compound; case; theory; remark; l = 1 component of the spin population in the atom's PAW sphere [electrons]
w-AlN; Mg–Ge complex (Mg_{Al}–Ge_{Al}), charge -1, spin 1/2, about C1 symmetry, nucleus: N with 3 Al at 1.87 to 1.89 Å and 1 Ge at 1.99 Å, 1.99 Å from the atom with the most spin; HSE06; this charge is never the stable one; 0.084